{"compound": "low-density a-InGaZnO4 model with ρ = 4.75 g·cm⁻³", "system": "In atom (bonded to 5 O at 2.10 to 2.18 Å), quenched structure 6, no defects", "method": "r2SCAN with semicore states", "remark": "such values missed their lab check, which had only other elements; a learned potential made the glass", "¹¹⁵In nuclear quadrupole coupling constant (C_Q) [MHz]": 271}